* La$_{4}$P$_{2}$SeBr in No. 10: r²SCAN+rVV10 Fermi-level DOS projected onto La 5d orbitals (per eV per La atom) 0.65, Fermi-level DOS projected onto La 4f orbitals (per eV per La atom) 0.11, Fermi-level DOS projected onto P 3p orbitals (per eV per P atom) 0.049, Fermi-level DOS projected onto Se 4p orbitals (per eV per Se atom) 0.062, Fermi-level DOS projected onto Br 4p orbitals (per eV per Br atom) 0.041
* K$_{3}$DySc$_{2}$Te$_{6}$ in No. 12: r²SCAN+rVV10 nearest-neighbour bond length d(Sc–Te) 2.96 Å, nearest-neighbour bond length d(Dy–Te) 3.06 Å, nearest-neighbour bond length d(K–Te) 3.41 Å
* DyEr$_{2}$In$_{3}$Te$_{6}$ in No. 12: r²SCAN+rVV10 cell volume per atom 32.8 Å3/atom
* Au$_{2}$HfAl in No. 194: r2SCAN meta-GGA avg. Bader vol. (Au) 24.8 Å^3, avg. Bader vol. (Hf) 14.3 Å^3, avg. Bader vol. (Al) 8.8 Å^3
* PtSnO$_{4}$ in No. 10: r2SCAN meta-GGA modulus of rigidity 87.5 GPa, Young's modulus E 231 GPa, Poisson's ratio σ 0.32, crystal density 9.10 g/cm3, hydrostatic bulk modulus 202 GPa, elastic anisotropy (universal index) 5.0
* γ-barium metaphosphate: r2SCAN meta-GGA energy spacing of the two uppermost valence bands 0.00 eV
* Rb$_{3}$PbCr$_{2}$Cl$_{9}$ in No. 5: HSE06 hybrid DFT calculated VBM–CBM gap 2.44 eV
* Pd2CuSn4 in R-3m: r2SCAN meta-GGA nearest-neighbour bond length d(Pd–Cu) 2.60 Å, nearest-neighbour bond length d(Pd–Sn) 2.69 Å, nearest-neighbour bond length d(Cu–Sn) 2.78 Å
* La$_{2}$AuGe in No. 11: r2SCAN meta-GGA magnetization 0.060 T, spin polarization of the density of states at the Fermi level 20 %
* CsSmS$_{2}$ in No. 194: r²SCAN+rVV10 (remark: 4f levels left out) E_above_hull 0.0 meV atom⁻¹, crystal density 4.83 g/cm3
* BaLa$_{2}$TeO$_{7}$ in No. 14: HSE06 hybrid DFT calculated direct band gap 5.08 eV, calculated band gap with SOC 4.97 eV, calculated smallest same-k valence-to-conduction gap with SOC 5.06 eV
* Ba$_{3}$Pb(SO$_{4}$)$_{4}$ in No. 6: r2SCAN meta-GGA slope of E$_{g}$ versus pressure 115 meV/GPa, calculated band gap volume deformation potential -6.78 eV, calculated direct-gap volume deformation potential a$_{V}$ -6.58 eV, hydrostatic bulk modulus 59.2 GPa